Calculations on the SrGeS3(100) surface (C2/m) (outermost layer Sr, subsurface 2 S, from the bulk band edges) with HSE06 hybrid DFT yield an E_vac − E_CBM of 3.91 eV.
Calculations on the (001) surface of LaNiB3O7 (Cmme) (ending in half a plane of B over 2 B and 5 O, from the bulk band edges) with HSE06 hybrid DFT yield an E_vac − E_CBM of 2.85 eV.
With r2SCAN meta-GGA, we obtain for the Ba2Zn3As2O2(101) surface (I4/mmm) (outermost layer half a layer of ZnO, subsurface As, from the bulk band edges) an E_vac − E_CBM of 3.45 eV.
Calculations on the In4As3P(001) surface (Pmm2) (outermost layer half a layer of In, subsurface AsP, from the bulk band edges) with r²SCAN+rVV10 yield an E_vac − E_CBM of 4.47 eV.
With r2SCAN meta-GGA, we obtain for the 10H-zinc(II) sulfide(21-30) surface (outermost layer ZnS (out of Zn3S3), subsurface half a layer of Zn4S4, Zn2S2 (out of Zn3S3) and Zn3S3, from the bulk band edges) an E_vac − E_CBM of 3.62 eV. Measurements on ZnS (zincblende, F-43m) find an electron affinity of 3.9 eV.
With r2SCAN meta-GGA, we obtain for the Cd4OS3(110) surface (Pmn21) (outermost layer S, subsurface Cd and S, from the bulk band edges) an E_vac − E_CBM of 5.32 eV.
Calculations on the AgGeTaO5(110) surface (C2/c) (outermost layer O, subsurface AgGe, from the bulk band edges) with r2SCAN meta-GGA yield an E_vac − E_CBM of 3.91 eV.
With HSE06 hybrid DFT, we obtain for the MgIn2Se2S2(0001) surface (R-3m) (outermost layer Se, subsurface In, from the bulk band edges) an E_vac − E_CBM of 4.20 eV.